Calculated properties

amorphous Ga-Zn oxide (Ga:Zn = 2:1), Ga atom (neighbours O at 1.94, 1.95, 1.99 and 2.06 Å; H at 1.61 Å; nearest metal Ga at 2.77 Å; 1.61 Å from the defect) at interstitial H (charge -1; as H on metal; nearest metals Ga at 1.6 Å, Zn at 2.1 Å, Ga at 2.3 Å, Ga at 2.9 Å and Ga at 3.1 Å) / DFT-r2SCAN (remark: such values missed their lab check; a learned potential made the glass; usually not the lowest form at this charge; includes a lasting rearrangement of the glass) / ⁷¹Ga QCC (C_Q) 36.0 MHz / asymmetry parameter of the nuclear quadrupole interaction 0.65
amorphous Ga-Zn oxide (Ga:Zn = 5:1), Ga atom (bonded to 4 O; 2.86 Å from the defect) at interstitial H (charge -1; as H on metal; nearest metals Ga at 1.5 Å, Ga at 2.5 Å, Ga at 2.8 Å, Ga at 2.9 Å and Ga at 2.9 Å) / LAK on r2SCAN geometries (remark: such values missed their lab check; a learned potential made the glass; usually not the lowest form at this charge; includes a lasting rearrangement of the glass) / ⁷¹Ga QCC (C_Q) 11.9 MHz
non-crystalline Ga-Zn oxide of metal composition Ga:Zn = 1:1, Ga atom (bonded to 4 O; 3.72 Å from the defect) at an O vacancy holding two H (charge 0; as two H on metals; the missing O was bonded to 2 Ga and 1 Zn; nearest metals Ga at 1.8 Å, Zn at 2.0 Å, Zn at 3.0 Å, Zn at 3.1 Å and Ga at 3.2 Å) / DFT-r2SCAN (remark: such values missed their lab check; a learned potential made the glass; includes a lasting rearrangement of the glass) / ⁷¹Ga QCC (C_Q) -15.9 MHz / asymmetry parameter of the nuclear quadrupole interaction 0.53
Ga₂O₃ with an amorphous structure, Ga atom (bonded to 4 O; 3.16 Å from the defect) at an O vacancy holding one H (charge -1; as H on metal; the missing O was bonded to 3 Ga; nearest metals Ga at 1.5 Å, Ga at 1.8 Å, Ga at 2.2 Å, Ga at 3.3 Å and Ga at 3.4 Å) / HSE06 on r2SCAN geometries (remark: such values missed their lab check; a learned potential made the glass; metals trap two of the electrons) / ⁷¹Ga QCC (C_Q) -26.7 MHz
amorphous phase of In-Ga-Zn-O with 1:4:1 cation stoichiometry, Ga atom (bonded to 4 O; 3.16 Å from the defect) at an O vacancy holding two H (charge +2; as one H on metal and a hydroxyl; the missing O was bonded to 1 In, 1 Ga and 2 Zn; nearest metals Zn at 1.9 Å, Zn at 2.0 Å, Ga at 2.2 Å, In at 2.4 Å and Ga at 3.5 Å) / HSE06 on r2SCAN geometries (remark: such values missed their lab check; a learned potential made the glass; the structure isn't a minimum in HSE06) / ⁷¹Ga QCC (C_Q) 12.8 MHz
amorphous phase of In-Ga-Zn-O with 2:3:1 cation stoichiometry, Ga atom (bonded to 4 O; 3.32 Å from the defect) at interstitial H (charge +1; as a hydroxyl; nearest metals Ga at 2.5 Å, Zn at 2.6 Å, Zn at 2.8 Å, In at 2.9 Å and In at 2.9 Å) / LAK on r2SCAN geometries (remark: such values missed their lab check; a learned potential made the glass) / ⁷¹Ga QCC (C_Q) -1.5 MHz
amorphous In-Ga oxide (In:Ga = 1:5), Ga atom (bonded to 4 O; 3.84 Å from the defect) at interstitial H (charge +1; as a hydroxyl; nearest metals Ga at 2.5 Å, Ga at 2.6 Å, In at 2.7 Å, Ga at 3.2 Å and Ga at 3.4 Å) / HSE06 on r2SCAN geometries (remark: such values missed their lab check; a learned potential made the glass; includes a lasting rearrangement of the glass) / ⁷¹Ga QCC (C_Q) -15.2 MHz
amorphous In-Ga oxide (In:Ga = 1:2), Ga atom (bonded to 5 O; to 4 O without the defect; 3.68 Å from the defect) at interstitial H (charge -1; as H on metal; nearest metals Ga at 1.8 Å, In at 2.1 Å, In at 2.4 Å, In at 3.3 Å and Ga at 3.5 Å) / DFT-r2SCAN (remark: such values missed their lab check; a learned potential made the glass; usually not the lowest form at this charge; includes a lasting rearrangement of the glass) / ⁷¹Ga QCC (C_Q) 22.5 MHz / asymmetry parameter of the nuclear quadrupole interaction 0.23